Calculated properties

monoclinic KPuBr5 [C2/c, #15] was studied in r2SCAN+rVV10, where its electron DOS effective mass equals 9.9 m0, its NC (300 K) equals 7.8e+20 cm^-3, its separation between the lowest conduction band and the next one of the same spin equals 0.00 eV, its effective hole mass equals 7.7 m0, its m*_DOS,h equals 8.8 m0 and its VB effective density of states at 300 K equals 6.5e+20 cm^-3.
monoclinic KLiBeH4 [P21/m, #11] was studied in r2SCAN, where its electron DOS effective mass equals 2.9 m0, its NC (300 K) equals 1.2e+20 cm^-3, its energy of the next conduction band above the lowest one equals 0.28 eV, its effective hole mass equals 2.7 m0, its m*_DOS,h equals 9.3 m0 and its VB effective density of states at 300 K equals 7.1e+20 cm^-3.
LiTl2MnBr5 [Cmc21] was studied in r2SCAN+U+rVV10, where its electron DOS effective mass equals 1.4 m0, its NC (300 K) equals 4.2e+19 cm^-3, its separation between the lowest conduction band and the next one of the same spin equals 0.45 eV, its effective hole mass equals 1.1 m0, its m*_DOS,h equals 1.2 m0 and its VB effective density of states at 300 K equals 3.3e+19 cm^-3.
cubic GeSi7 [P-43m, #215] was studied in r2SCAN, where its electron DOS effective mass equals 0.35 m0, its NC (300 K) equals 5.2e+18 cm^-3, its energy of the next conduction band above the lowest one equals 0.29 eV, its effective hole mass equals 0.31 m0, its m*_DOS,h equals 1.1 m0 and its VB effective density of states at 300 K equals 3.1e+19 cm^-3.
CsSmCdSe3 [Cmcm] was studied in r2SCAN+rVV10, where its electron DOS effective mass equals 0.95 m0, its NC (300 K) equals 2.3e+19 cm^-3, its energy of the next conduction band above the lowest one equals 0.14 eV, its effective hole mass equals 0.86 m0, its m*_DOS,h equals 1.3 m0 and its VB effective density of states at 300 K equals 3.5e+19 cm^-3.
Within r2SCAN+rVV10, hexagonal ZrSe2 [P-6m2, #187] is found to have an electron DOS effective mass of 6.5 m0, a NC (300 K) of 4.1e+20 cm^-3, an energy of the next conduction band above the lowest one of 0.04 eV, an effective hole mass of 0.44 m0, a m*_DOS,h of 2.0 m0 and a VB effective density of states at 300 K of 7.1e+19 cm^-3.
rhombohedral Li3Tl3PdO8 [R-3m, #166] was studied in r2SCAN, where its electron DOS effective mass equals 0.45 m0, its NC (300 K) equals 7.7e+18 cm^-3, its energy of the next conduction band above the lowest one equals 1.35 eV, its effective hole mass equals 2.4 m0, its m*_DOS,h equals 3.4 m0 and its VB effective density of states at 300 K equals 1.6e+20 cm^-3.
La2ZnNiO6 [R-3] was studied in r2SCAN+U, where its electron DOS effective mass equals 2.6 m0, its NC (300 K) equals 1e+20 cm^-3, its energy of the next conduction band above the lowest one equals 1.28 eV, its effective hole mass equals 1.3 m0, its m*_DOS,h equals 6.7 m0 and its VB effective density of states at 300 K equals 4.3e+20 cm^-3.
Rb3La3PuS8 [R-3m] was studied in r2SCAN+rVV10, where its electron DOS effective mass equals 8.6 m0, its NC (300 K) equals 6.3e+20 cm^-3, its separation between the lowest conduction band and the next one of the same spin equals 0.10 eV, its energy distance to the bottom of the conduction band of opposite spin equals 1.12 eV, its effective hole mass equals 2.1 m0 and its m*_DOS,h equals 2.0 m0.
Within r2SCAN, Ba2CaWN4 [Pbca] is found to have an electron DOS effective mass of 1.8 m0, a NC (300 K) of 6.1e+19 cm^-3, an energy of the next conduction band above the lowest one of 0.00 eV, an effective hole mass of 5.6 m0, a m*_DOS,h of 8.0 m0 and a VB effective density of states at 300 K of 5.7e+20 cm^-3.
Within r2SCAN, orthorhombic NaAg2F3 [Pmmn, #59] is found to have an electron DOS effective mass of 0.52 m0, a NC (300 K) of 9.4e+18 cm^-3, an energy of the next conduction band above the lowest one of 1.10 eV, an effective hole mass of 2.6 m0, a m*_DOS,h of 7.3 m0 and a VB effective density of states at 300 K of 4.9e+20 cm^-3.
orthorhombic K2VBr2F4 [Fmmm, #69] was studied in r2SCAN+U, where its electron DOS effective mass equals 12 m0, its NC (300 K) equals 1e+21 cm^-3, its separation between the lowest conduction band and the next one of the same spin equals 0.23 eV, its energy distance to the bottom of the conduction band of opposite spin equals 0.70 eV, its effective hole mass equals 7.0 m0 and its m*_DOS,h equals 4.4 m0.
Within r2SCAN+rVV10, orthorhombic Cs2LiTiSb2 [Ibam, #72] is found to have an electron DOS effective mass of 1.5 m0, a NC (300 K) of 4.7e+19 cm^-3, a separation between the lowest conduction band and the next one of the same spin of 0.36 eV, an effective hole mass of 13 m0, a m*_DOS,h of 8.3 m0 and a VB effective density of states at 300 K of 6e+20 cm^-3.
K2CrO3 [C2/c] was studied in r2SCAN+U, where its electron DOS effective mass equals 6.6 m0, its NC (300 K) equals 4.3e+20 cm^-3, its separation between the lowest conduction band and the next one of the same spin equals 0.04 eV, its energy distance to the bottom of the conduction band of opposite spin equals 0.79 eV, its effective hole mass equals 21 m0 and its m*_DOS,h equals 13 m0.
cubic Mg2Hg2OF6 [Fd-3m, #227] was studied in r2SCAN, where its electron DOS effective mass equals 0.41 m0, its NC (300 K) equals 6.5e+18 cm^-3, its energy of the next conduction band above the lowest one equals 3.39 eV, its effective hole mass equals 4.6 m0, its m*_DOS,h equals 20 m0 and its VB effective density of states at 300 K equals 2.2e+21 cm^-3.
rhombohedral Rb2Pu3TiO12 [R-3m, #166] was studied in r2SCAN, where its electron DOS effective mass equals 21 m0, its NC (300 K) equals 2.4e+21 cm^-3, its separation between the lowest conduction band and the next one of the same spin equals 0.00 eV, its effective hole mass equals 3.7 m0, its m*_DOS,h equals 6.2 m0 and its VB effective density of states at 300 K equals 3.9e+20 cm^-3.
monoclinic Ba5Si8O21 [C2/c, #15] was studied in r2SCAN, where its electron DOS effective mass equals 0.47 m0, its NC (300 K) equals 8.2e+18 cm^-3, its energy of the next conduction band above the lowest one equals 0.49 eV, its m*_DOS,h equals 13 m0, its VB effective density of states at 300 K equals 1.2e+21 cm^-3 and its energy separation ΔE to the next valence band equals 0.00 eV.
LaZn3P3 [P63/mmc] was studied in r2SCAN, where its electron DOS effective mass equals 1.2 m0, its NC (300 K) equals 3.2e+19 cm^-3, its energy of the next conduction band above the lowest one equals 0.07 eV, its effective hole mass equals 0.53 m0, its m*_DOS,h equals 0.88 m0 and its VB effective density of states at 300 K equals 2.1e+19 cm^-3.
orthorhombic RbTaB2O6 [Pmn21, #31] was studied in r2SCAN, where its electron DOS effective mass equals 1.1 m0, its NC (300 K) equals 2.9e+19 cm^-3, its energy of the next conduction band above the lowest one equals 0.27 eV, its effective hole mass equals 2.5 m0, its m*_DOS,h equals 6.8 m0 and its VB effective density of states at 300 K equals 4.5e+20 cm^-3.
triclinic C2O3F6 [P-1, #2] was studied in r2SCAN+rVV10, where its electron DOS effective mass equals 7.8 m0, its NC (300 K) equals 5.5e+20 cm^-3, its energy of the next conduction band above the lowest one equals 0.07 eV, its effective hole mass equals 32 m0, its m*_DOS,h equals 22 m0 and its VB effective density of states at 300 K equals 2.6e+21 cm^-3.
Within r2SCAN+U, SrV(PO4)2 [P-1] is found to have an electron DOS effective mass of 17 m0, a NC (300 K) of 1.7e+21 cm^-3, a separation between the lowest conduction band and the next one of the same spin of 0.00 eV, an energy distance to the bottom of the conduction band of opposite spin of 0.78 eV, an effective hole mass of 7.3 m0 and a m*_DOS,h of 4.2 m0.
Within r2SCAN+rVV10, Cs4SrCa3Br12 [Im-3m] is found to have an electron DOS effective mass of 0.35 m0, a NC (300 K) of 5.3e+18 cm^-3, an energy of the next conduction band above the lowest one of 0.20 eV, an effective hole mass of 2.1 m0, a m*_DOS,h of 7.4 m0 and a VB effective density of states at 300 K of 5e+20 cm^-3.
Within r2SCAN+U, triclinic Sr3LaTi2O8 [P1, #1] is found to have an electron DOS effective mass of 3.1 m0, a NC (300 K) of 1.4e+20 cm^-3, a separation between the lowest conduction band and the next one of the same spin of 0.05 eV, an effective hole mass of 2.1 m0, a m*_DOS,h of 3.7 m0 and a VB effective density of states at 300 K of 1.8e+20 cm^-3.
Within r2SCAN+rVV10, trigonal TlSrSbI6 [P312, #149] is found to have an electron DOS effective mass of 2.2 m0, a NC (300 K) of 8.3e+19 cm^-3, an energy of the next conduction band above the lowest one of 0.00 eV, an effective hole mass of 1.1 m0, a m*_DOS,h of 1.2 m0 and a VB effective density of states at 300 K of 3.3e+19 cm^-3.
Within r2SCAN, Ag2Cr3NbS8 [P2/m] is found to have an electron DOS effective mass of 4.0 m0, a NC (300 K) of 2e+20 cm^-3, a separation between the lowest conduction band and the next one of the same spin of 0.00 eV, an effective hole mass of 0.44 m0, a m*_DOS,h of 0.50 m0 and a VB effective density of states at 300 K of 8.8e+18 cm^-3.
Within r2SCAN+rVV10, triclinic K2NaIBr6 [P-1, #2] is found to have an electron DOS effective mass of 4.4 m0, a NC (300 K) of 2.3e+20 cm^-3, an energy of the next conduction band above the lowest one of 0.07 eV, an effective hole mass of 6.0 m0, a m*_DOS,h of 11 m0 and a VB effective density of states at 300 K of 8.8e+20 cm^-3.
orthorhombic RbKHgO [Imm2, #44] was studied in r2SCAN+rVV10, where its electron DOS effective mass equals 2.5 m0, its NC (300 K) equals 9.8e+19 cm^-3, its energy of the next conduction band above the lowest one equals 2.37 eV, its effective hole mass equals 1.2 m0, its m*_DOS,h equals 3.2 m0 and its VB effective density of states at 300 K equals 1.5e+20 cm^-3.
triclinic C10H28Co2N2O18 [P-1, #2] was studied in r2SCAN+U+rVV10, where its electron DOS effective mass equals 22 m0, its NC (300 K) equals 2.6e+21 cm^-3, its separation between the lowest conduction band and the next one of the same spin equals 0.26 eV, its m*_DOS,h equals 24 m0, its VB effective density of states at 300 K equals 2.9e+21 cm^-3 and its separation of the two highest valence bands in the VBM spin channel equals 0.09 eV.
Within r2SCAN+rVV10, hexagonal Ba3BiN [P63/mmc, #194] is found to have an electron DOS effective mass of 0.82 m0, a NC (300 K) of 1.9e+19 cm^-3, an energy of the next conduction band above the lowest one of 0.00 eV, an effective hole mass of 0.31 m0, a m*_DOS,h of 0.31 m0 and a VB effective density of states at 300 K of 4.3e+18 cm^-3.
Within r2SCAN, BaAl2P2 [P21/c] is found to have an electron DOS effective mass of 1.6 m0, a NC (300 K) of 5.3e+19 cm^-3, an energy of the next conduction band above the lowest one of 0.00 eV, an effective hole mass of 1.0 m0, a m*_DOS,h of 2.7 m0 and a VB effective density of states at 300 K of 1.1e+20 cm^-3.
Within r2SCAN, monoclinic KHoW2O8 [C2/c, #15] is found to have an electron DOS effective mass of 6.4 m0, a NC (300 K) of 4e+20 cm^-3, an energy of the next conduction band above the lowest one of 0.14 eV, an effective hole mass of 5.4 m0, a m*_DOS,h of 9.4 m0 and a VB effective density of states at 300 K of 7.2e+20 cm^-3.
Within r2SCAN, monoclinic Sc2(TeO3)3 [P21/c, #14] is found to have an electron DOS effective mass of 4.7 m0, a NC (300 K) of 2.6e+20 cm^-3, an energy of the next conduction band above the lowest one of 0.00 eV, an effective hole mass of 6.9 m0, a m*_DOS,h of 9.1 m0 and a VB effective density of states at 300 K of 6.8e+20 cm^-3.